r²SCAN run on CdTa27WSi8N40 (P3m1) finished: ρ = 11.75 g/cc, decomposition energy ΔEd (compound minus competing phases) = 58 meV/atom, atomization energy per atom = 7.12 eV per atom, DOS at EF = 0.05 per eV per atom
LDA run on molybdenum telluride MoTe (P63/m) finished: E_form = -0.17 eV per atom
r²SCAN run on yttrium magnesium silicide Y6Mg5Si4 (Immm), (110) surface plane finished: E_vac − EF = 3.61 eV
r2SCAN+rVV10 run on Ac2MgSiN4 (P3121) finished: ρ = 7.44 g/cc, decomposition energy ΔEd (compound minus competing phases) = -38 meV/atom, atomization energy per atom = 5.65 eV per atom
r²SCAN run on Ir-Au-Be-Al compound Ir2Au4Be2Al (I4/mmm) finished: V/N = 14.1 A^3/atom
r²SCAN run on Li2MgSiTe2Se2 (Pc) finished: ρ = 3.64 g/cc, decomposition energy ΔEd (compound minus competing phases) = 12 meV/atom, atomization energy per atom = 3.34 eV per atom
r²SCAN run on hafnium ruthenium tantalum oxide HfRu2Ta3O12 (Cmm2) finished: V/N = 11.6 A^3/atom
r2SCAN+U run on Ni7Nb16VO48 (C2) finished: calculated band gap in the presence of spin-orbit coupling = 0.72 eV
r²SCAN run on Ta-Os-Ir-Pd compound Ta2OsIr4Pd (P4/mmm), (001) surface plane finished: surface formation energy = 3.03 J m-2
HSE run on silver cadmium gallium oxide AgCd2GaO4 (I-42m) finished: calculated min. direct gap = 1.24 eV, calculated band gap in the presence of spin-orbit coupling = 1.06 eV
the study of doping limits (r2SCAN+rVV10, against HSE06's band edges) run on SrLaSbSe4 (Pnma) finished: p-type dopability limit above the valence band edge = 0.63 eV, EC − EF at the n-type doping limit = 0.80 eV, doping limit (lesser of n-type and p-type) = 0.63 eV
r2SCAN+rVV10 run on Ta2SbSe2 (P21/m) finished: shear modulus G = 56 GPa, Young's modulus of elasticity = 139 GPa